Calculated properties

| compound | symmetry | system | functional | remark | result |
|---|---|---|---|---|---|
| AsI6MnTl | No. 149 | neutral native Mn interstitial, 27-atom cell | PBEsol+DMFT | - | max. long-lived d moment (PM state) 4.866 μB; maximum instantaneous local moment of a d shell 4.880 μB |
| AlCr | No. 227 | Fe-for-Cr substitution, 1 in 16 | PBEsol+DMFT | - | max. long-lived d moment (PM state) 0.746 μB; maximum instantaneous local moment of a d shell 2.209 μB |
| MnCoGe | P31m | neutral Ge vacancy (next to 3 Co and 6 Mn), 27-atom cell | PBEsol+DMFT | - | max. long-lived d moment (PM state) 3.306 μB; maximum instantaneous local moment of a d shell 3.503 μB |
| Al4GaNi18Si | No. 139 | - | PBEsol+DMFT | - | max. long-lived d moment (PM state) 0.153 μB; maximum instantaneous local moment of a d shell 1.007 μB; m*/m_band 1.629 |
| SrRh2O6 | P-31m | (11-20) surface, 10.4 Å film | PBEsol+DMFT | - | max. long-lived d moment (PM state) 0.456 μB; maximum instantaneous local moment of a d shell 1.492 μB; m*/m_band 1.270 |
| Co4NiSi10 | I4/mmm | - | PBEsol+DMFT | - | max. long-lived d moment (PM state) 0.024 μB; maximum instantaneous local moment of a d shell 1.273 μB |
| Br4Li2Mn | No. 65 | - | PBEsol+DMFT | - | max. long-lived d moment (PM state) 4.871 μB; maximum instantaneous local moment of a d shell 4.883 μB |
| Fe2Ni5 | No. 166 | - | PBEsol+DMFT | - | max. long-lived d moment (PM state) 1.801 μB; maximum instantaneous local moment of a d shell 2.376 μB |
| C2CdCoO6 | No. 148 | S-for-O substitution, 1 in 24 | PBEsol+DMFT | - | max. long-lived d moment (PM state) 2.879 μB; maximum instantaneous local moment of a d shell 2.901 μB |
| Co2IrTi3 | No. 123 | - | PBEsol+DMFT | - | max. long-lived d moment (PM state) 0.499 μB; maximum instantaneous local moment of a d shell 1.627 μB |
| BFeSr | No. 129 | (100) facet, 5.5 Å film | PBEsol+DMFT | - | max. long-lived d moment (PM state) 0.760 μB; maximum instantaneous local moment of a d shell 1.841 μB; m*/m_band 1.704 |
| NiTi2 | No. 227 | Ag-for-Ti substitution (6-fold site), 1 in 16 | PBEsol+DMFT | - | max. long-lived d moment (PM state) 0.280 μB; maximum instantaneous local moment of a d shell 1.679 μB |
| Rh2ScZr | No. 225 | (110) facet, 4.6 Å film | PBEsol+DMFT | - | max. long-lived d moment (PM state) 0.033 μB; maximum instantaneous local moment of a d shell 1.201 μB; m*/m_band 1.032 |
| F8Fe2Mn | No. 121 | (101) facet, 4.3 Å film | PBEsol+DMFT | not the ground state | max. long-lived d moment (PM state) 4.898 μB; maximum instantaneous local moment of a d shell 4.908 μB |
| AlCoPdSc | No. 216 | neutral Co-on-Al antisite, 32-atom cell | PBEsol+DMFT | - | max. long-lived d moment (PM state) 1.820 μB; maximum instantaneous local moment of a d shell 1.952 μB |
| BaMo2F8 | Immm | (010) surface, 8.3 Å film | PBEsol+DMFT | not the ground state | max. long-lived d moment (PM state) 2.879 μB; maximum instantaneous local moment of a d shell 2.971 μB |
| paramontroseite vanadium dioxide | - | - | PBEsol+DMFT | - | max. long-lived d moment (PM state) 0.711 μB; maximum instantaneous local moment of a d shell 1.585 μB |
| Co2Ir3Ru2 | No. 12 | - | PBEsol+DMFT | - | max. long-lived d moment (PM state) 0.546 μB; maximum instantaneous local moment of a d shell 1.603 μB; m*/m_band 1.484 |
| As4Ca2NbNi3 | No. 21 | Sc-for-Ca substitution, 1 in 6 | PBEsol+DMFT | - | max. long-lived d moment (PM state) 0.261 μB; maximum instantaneous local moment of a d shell 1.780 μB |
| Co3Rh2 | No. 187 | - | PBEsol+DMFT | - | max. long-lived d moment (PM state) 0.865 μB; maximum instantaneous local moment of a d shell 1.676 μB |
| VSe5 | Cmcm | - | PBEsol+DMFT | - | max. long-lived d moment (PM state) 1.234 μB; maximum instantaneous local moment of a d shell 1.981 μB |
| BaO8Ru2 | No. 2 | - | PBEsol+DMFT | - | max. long-lived d moment (PM state) 0.484 μB; maximum instantaneous local moment of a d shell 1.716 μB |
| GaMn | No. 166 | Si-for-Ga substitution (site 1 of 3), 1 in 13 | PBEsol+DMFT | - | max. long-lived d moment (PM state) 2.688 μB; maximum instantaneous local moment of a d shell 3.088 μB |
| Cu2La2O5 | No. 12 | (100) facet, 6.1 Å film | PBEsol+DMFT | doubtful: the run may have ended in a false, metastable or unconverged electronic or spin state | max. long-lived d moment (PM state) 0.546 μB; maximum instantaneous local moment of a d shell 0.870 μB; m*/m_band 5.439 |